Simulation summary

Crystal  System  Method  Remark  Result
aqueous-phase H3O⁺-mediated hydrolysis of the Si–N linkage in hydrogen-rich nitride or polysilazane modeled as the SiH3-NHSiH3 cluster  1 M etchant, 3 more waters treated explicitly, associative channel  r2SCAN-D4/SMD//B3LYP-D4  this method missed its lab check; no saddle was found, so a constrained structure stands in for it  Gibbs energy of the first transition state relative to the separated reactants (Si-O forms, 25 °C) 42.2 kJ/mol; Gibbs energy of the second transition state relative to the separated reactants (Si-N breaks and H transfer, 25 °C) 27.8 kJ/mol
clean (111) surface of Rh  reaction F* + H* → HF (ligand's removal by adsorbed hydrogen; following HF → F* + H*), in-plane supercell area 0.99 nm²  transition-state theory on r2SCAN+rVV10  not checked against measurements; r2SCAN+rVV10's magnetism here may be an artefact  log10 of the rate constant of crossing the barrier in s⁻¹ (100 °C) 1.2; log10 of the rate constant of crossing the barrier in s⁻¹ (200 °C) 3.8; log10 of the rate constant of crossing the barrier in s⁻¹ (300 °C) 5.5; log10 of the rate constant of crossing the barrier in s⁻¹ (400 °C) 6.8